DFT results

- ordered Hf0.75Zr0.25O2 (P-4m2), -1.2% biaxial strain in the (001) plane: PBE total energy per atom referenced to zero strain 6.048 meV atom⁻¹, average in-plane stress (σxx + σyy)/2 (tensile > 0) -6.934 GPa